compound & case & functional & remark & result \\
\hline
clean W(110) & reaction [C4H9S]* + SiH3(NiPr2) → NiPr2* + [C4H9S]SiH3 (SiH3(NiPr2) = (diisopropylamino)silane) at a full inhibitor layer of butanethiol (bound by BuSH → C4H9S* + ½ H2; 6.1 per nm²), less one molecule per cell,, 1.48 nm² supercell, gas pressure 10 Pa & transition-state theory on r2SCAN+rVV10 & not checked against measurements; from a constrained structure, not a true saddle; the final products' energy is unknown; the reference layer relaxed to a lower form; with estimated vibrations & log10 of the site-normalized net reaction rate in s⁻¹ at 150 °C, with competing channels neglected -30.6; log10 of the site-normalized net reaction rate in s⁻¹ at 250 °C, with competing channels neglected -25.1; log10 of the site-normalized net reaction rate in s⁻¹ at 350 °C, with competing channels neglected -21.3 \\
Co(0001) with 1 ML of H in fcc hollow sites & reaction MoCl5 → MoCl4* + Cl*, surface cell area 0.84 nm² & optB88-vdW//r2SCAN+rVV10 & r2SCAN+rVV10 missed its lab check on barriers; a structure isn't fully relaxed; the adsorbed molecule has a nearly broken bond; the saddle may be that of another motion & activation energy from the adsorbed state 0.49 eV \\